- m-HfO₂, N(O)–Sr(Hf): HSE06 (remark: N_O–Sr_Hf(0) has rearranged away from the named sites; the host may rearrange around N_O–Sr_Hf(0)) (+2/0) CTL above the VBM 1.91 eV, (+2/0) CTL below the CBM 3.78 eV, (0/−1) CTL above the VBM 2.22 eV, (0/−1) CTL below the CBM 3.46 eV
- CdS (No. 186), S(Cd), site 2b at 1/3 2/3 0.17: HSE06 (+2/+1) CTL above the VBM 0.29 eV, (+2/+1) CTL below the CBM 1.88 eV, (+1/0) CTL above the VBM 0.84 eV, (+1/0) CTL below the CBM 1.33 eV, (0/−1) CTL above the VBM 1.85 eV, (0/−1) CTL below the CBM 0.32 eV
- SrLaAsSe (R3m), La on Sr's site: r2SCAN+rVV10 with HSE06 band edges (+1/0) CTL above the VBM 1.35 eV, (+1/0) CTL below the CBM 0.02 eV
- 2H-BaNiO₃, N(O): r2SCAN with HSE06 band edges (+1/0) CTL above the VBM 1.23 eV, (+1/0) CTL below the CBM 2.02 eV, (0/−1) CTL above the VBM 2.55 eV, (0/−1) CTL below the CBM 0.70 eV
- Hg₂ZnS₃ (No. 36), V(Zn): HSE06 (+4/+2) CTL above the VBM 0.32 eV, (+4/+2) CTL below the CBM 0.94 eV, (+2/0) CTL above the VBM 0.71 eV, (+2/0) CTL below the CBM 0.55 eV, (0/−2) CTL above the VBM 0.86 eV, (0/−2) CTL below the CBM 0.40 eV
- Ca4MgSi2N6 (Fddd), interstitial H: r2SCAN with HSE06 band edges (+1/−1) CTL above the VBM 2.25 eV, (+1/−1) CTL below the CBM 1.39 eV
- Hg₂PBrCl (No. 12), Se(Cl): r2SCAN+rVV10 with HSE06 band edges (remark: further charges may be stable) (+3/+1) CTL above the VBM 0.33 eV, (+3/+1) CTL below the CBM 1.80 eV, (+1/−1) CTL above the VBM 0.80 eV, (+1/−1) CTL below the CBM 1.33 eV
- chalcopyrite CuAlSe2 (I-42d), interstitial H: DD-RSH-CAM (remark: further charges may be stable) (+1/−1) CTL above the VBM 1.39 eV, (+1/−1) CTL below the CBM 1.65 eV
- CuZn₃InS₅ (No. 1), Hᵢ: HSE06 (+1/−1) CTL above the VBM 1.62 eV, (+1/−1) CTL below the CBM 0.55 eV
- Al₂TeSe₂ (No. 109), Hᵢ: HSE06 (+1/−1) CTL above the VBM 1.44 eV, (+1/−1) CTL below the CBM 1.85 eV
- ZrO₂ (No. 137), Niᵢ: DD-RSH-CAM (remark: further charges may be stable) (+1/0) CTL above the VBM 6.60 eV, (+1/0) CTL below the CBM 0.06 eV
- Ta₂Ni₃S₈ (No. 55), N(S), site 4g at 0.01 0.85 0: HSE06 (+1/−1) CTL above the VBM 0.41 eV, (+1/−1) CTL below the CBM 0.68 eV
- ordered ZnTe₀.₂Se₀.₈ (No. 119), Seᵢ: HSE06 (+1/0) CTL above the VBM 0.28 eV, (+1/0) CTL below the CBM 1.79 eV
- Pt₂SnS₆ (No. 12), Cl(S), site 4i at 0.33 0 0.9: r2SCAN+rVV10 with HSE06 band edges (remark: further charges may be stable) (+1/0) CTL above the VBM 1.30 eV, (+1/0) CTL below the CBM 0.63 eV
- zinc-blende GaAs (F-43m), Ga on As's site next to Zn on Ga's site: HSE06 (+1/0) CTL above the VBM 0.08 eV, (+1/0) CTL below the CBM 1.27 eV, (0/−1) CTL above the VBM 0.31 eV, (0/−1) CTL below the CBM 1.03 eV, (−1/−2) CTL above the VBM 1.28 eV, (−1/−2) CTL below the CBM 0.07 eV
- Zn2Si2AsP3 (C2), Si on Zn's site: r2SCAN with HSE06 band edges (+2/+1) CTL above the VBM 1.25 eV, (+2/+1) CTL below the CBM 0.64 eV, (+1/0) CTL above the VBM 1.67 eV, (+1/0) CTL below the CBM 0.23 eV
- Ag₂SnTeSe₂ (No. 36), V(Ag): HSE06 (0/−1) CTL above the VBM 0.07 eV, (0/−1) CTL below the CBM 0.68 eV
- BaZrO₃ (No. 140), N(O), site 4a at 0 0 0.25: HSE06 (+3/+2) CTL above the VBM 1.15 eV, (+3/+2) CTL below the CBM 3.55 eV, (0/−1) CTL above the VBM 1.85 eV, (0/−1) CTL below the CBM 2.84 eV
- MgHgSi₂P₄ (No. 82), C(P): r2SCAN with HSE06 band edges (remark: further charges may be stable) (+1/−1) CTL above the VBM 0.48 eV, (+1/−1) CTL below the CBM 1.72 eV
- TlHgGaF₆ (No. 149), Ga(Hg): r2SCAN with HSE06 band edges (remark: further charges may be stable) (+1/0) CTL above the VBM 1.84 eV, (+1/0) CTL below the CBM 2.05 eV
- 3R-MoSeS, Nb(Mo): r2SCAN+rVV10 with HSE06 band edges (0/−1) CTL above the VBM 0.08 eV, (0/−1) CTL below the CBM 1.30 eV
- In2Ti2O7 (C2/m), interstitial H: r2SCAN with HSE06 band edges (+1/0) CTL above the VBM 3.97 eV, (+1/0) CTL below the CBM 0.90 eV
- Sc₂(CN₂)₃ (No. 167), Zn(Sc): r2SCAN with HSE06 band edges (remark: further charges may be stable) (0/−1) CTL above the VBM 1.01 eV, (0/−1) CTL below the CBM 3.66 eV
- AgGeSiP₃ (No. 8), As(Si): HSE06 (0/−1) CTL above the VBM 0.04 eV, (0/−1) CTL below the CBM 0.27 eV